formula & symmetry & measured & theory & G_VRH [GPa] & Young's modulus E in the Hill approximation [GPa] & single-crystal elastic constant C11 [GPa] & single-crystal elastic constant C12 [GPa] & single-crystal elastic constant C44 [GPa] & maximum phonon frequency at Γ (simulation cell) [cm-1] \\
\hline
rock-salt NaF & Fm-3m & shear modulus = 30.7 GPa, Young's modulus = 77 GPa (polycrystal, 298 K), C11 = 96 GPa (single crystal, 298 K, adiabatic), C12 = 24.3 GPa (295 K), C44 = 28 GPa (single crystal, 298 K, adiabatic) & DFT (PBE) & 30.16 & 74.25 & 93.93 & 22.09 & 26.83 & 277.0 \\